{"formula": "zinc blende ZnS", "case": "Cu(i) center", "xc": "DD-RSH-CAM", "remark": "a lower state may be missing; this method missed its lab check", "maximum stable charge state [e]": 1, "lowest stable net charge [e]": 0.00}
{"formula": "ordered Sc0.125Al0.875N", "sg": "Cm", "case": "Ag(Al) center, chemically ordered alloy, 2a site, 4 N neighbors, mean bond length 1.91 Å", "xc": "DD-RSH-CAM", "remark": "the carriers may be the host's own; a charge may not be stable; a further charge may be stable", "maximum stable charge state [e]": 4}
{"formula": "InAlP2", "sg": "P-4m2", "case": "Sb on P's site", "xc": "r2SCAN with HSE06 band edges", "maximum stable charge state [e]": 1, "lowest stable net charge [e]": 0.00}
{"formula": "zinc blende ZnSe", "sg": "F-43m", "case": "Er(Zn) center", "xc": "r2SCAN with HSE06 band edges", "remark": "this method missed its lab check", "maximum stable charge state [e]": 1, "lowest stable net charge [e]": 0.00}
{"formula": "MgZn3Se4", "sg": "P-43m", "case": "As on Mg's site, an ordered alloy", "xc": "r2SCAN with HSE06 band edges", "maximum stable charge state [e]": 2, "lowest stable net charge [e]": -1}
{"formula": "tungsten(VI) oxide", "sg": "P2_1/c", "case": "N(O) center, Wyckoff position 4e, coordinated by 2 W at 1.97 Å on average", "xc": "DD-RSH-CAM", "remark": "the carriers may be the host's own; a charge may not be stable; this method missed its lab check", "maximum stable charge state [e]": 7}
{"formula": "ordered GeSe0.75S0.25", "sg": "P-1", "case": "vanadium-on-germanium substitution, ordered alloy, Wyckoff position 2i with 1 S and 2 Se neighbors at an average distance of 2.53 Å", "xc": "r2SCAN+rVV10 with HSE06 band edges", "remark": "a charge may not be stable; this method missed its lab check", "maximum stable charge state [e]": 1, "lowest stable net charge [e]": 0.00}
{"formula": "Mg3CdTe4", "sg": "P-43m", "case": "interstitial Ru, an ordered alloy", "xc": "HSE06", "remark": "a lower state may be missing; a further charge may be stable; this method missed its lab check", "maximum stable charge state [e]": 2, "lowest stable net charge [e]": -1}
{"formula": "InAl3As4", "sg": "P-43m", "case": "Cu on Al's site, an ordered alloy", "xc": "r2SCAN with HSE06 band edges", "remark": "this method missed its lab check", "maximum stable charge state [e]": 0.00, "lowest stable net charge [e]": -2}
{"formula": "stibnite antimony sulfide", "sg": "Pnma", "case": "F(i) center", "xc": "HSE06", "remark": "a lower state may be missing; the guest may have taken a host atom's site; this method missed its lab check", "maximum stable charge state [e]": 5}
{"formula": "MgAl2O4 spinel", "sg": "Fd-3m", "case": "W on Al's site", "xc": "HSE06", "maximum stable charge state [e]": 3, "lowest stable net charge [e]": -1}
{"formula": "Ga7AlAs8", "sg": "F-43m", "case": "C on As's site, an ordered alloy, on the 16e site with 1 Al + 3 Ga neighbours at a mean 2.45 Å", "xc": "r2SCAN with HSE06 band edges", "remark": "this method missed its lab check", "maximum stable charge state [e]": 0.00, "lowest stable net charge [e]": -1}
{"formula": "aluminum antimonide", "sg": "F-43m", "case": "Ca(Al) center", "xc": "r2SCAN+rVV10 with HSE06 band edges", "remark": "a charge may not be stable; this method missed its lab check", "maximum stable charge state [e]": 1}
{"formula": "wurtzite CdS", "sg": "P63mc", "case": "Pt on Cd's site", "xc": "HSE06", "maximum stable charge state [e]": 1, "lowest stable net charge [e]": -1}
{"formula": "tetragonal BTO", "case": "Ir(Ba) center", "xc": "r2SCAN with HSE06 band edges", "remark": "the perfect host is probably unstable at 0 K; a further charge may be stable", "maximum stable charge state [e]": 5, "lowest stable net charge [e]": -1}
{"formula": "α-arsenic selenide", "case": "C(Se) center, Wyckoff position 4e, coordinated by 2 As at 2.41 Å on average", "xc": "r2SCAN+rVV10 with HSE06 band edges", "remark": "a lower state may be missing; a charge may not be stable; a further charge may be stable", "maximum stable charge state [e]": 2}